compound  space group  system  functional  remark  result  experiment
alpha-MoSi2  I4/mmm  -  DFT (PBE)  -  density of states at the Fermi level 0.082 states/eV per atom  -
cobalt  -  film with its surfaces parallel to the (111) planes, ~10 Å thick, outermost Co replaced by Pd  DFT (PBEsol)  -  density of states at the Fermi level 1.030 states/eV per atom; spin polarisation near the Fermi level -64.28 %; max. atomic spin moment m<sub>s</sub> 1.763 μB  -
hexagonal TiGe  P6<sub>3</sub>/mmc  (0001) surface plane, thickness t = 15.2 Å  PBE+SOC  -  density of states at the Fermi level 0.467 states/eV per atom  -
fcc iron  Fm-3m  -  revPBE  not the ground state  density of states at the Fermi level 1.413 states/eV per atom; Fermi velocity averaged over the Fermi surface 3.826 10⁵ m/s; spin polarisation near the Fermi level 21.96 %; max. atomic spin moment m<sub>s</sub> 1.135 μB  ordered moment 0.7 μB (γ, for Fe, neutron diffraction)